According to HSE06, tetragonal BaBiCa₂PbSSb (I4mm) (remark: doubtful: the cell and its end members may not have kept one structure) has an energy of mixing from Ba2Ca2SbBiS and Pb2Ca2SbBiS in the I4mm structure of -12.58 meV/atom.